DFT results

Formula  Symmetry  Functional  Calculated energy gap [eV]  experiment
silver aluminum ditelluride (AgAlTe₂)  Pna2₁  TM  1.56  AgAlTe2 (chalcopyrite, I-42d): band gap 2.2 eV